crystal, system, theory, remark, net growth per cycle (GPC) of Ru at 300 °C [atoms/nm²]
three-step Ru(butadiene)(ethylbenzene)/O3/H2 thermal ALD process for Ru on Ru(10-15), "doses: 10 Pa for 2 s then 100 Pa for 10 s then 100 Pa for 10 s, with 5 s purges, PhEt: ethylbenzene", a mean-field microkinetic model on RPBE//rev-vdW-DF2 (worse than guessing on published processes), "this model missed its lab check; every site acts as a step edge in the model; the precursor already loosens a ligand as it lands; the model has no sink for the precursor's carbon, so any that stays limits growth; etching; that may be false, as this functional puts deposition too far uphill; etching may be this functional's error", -120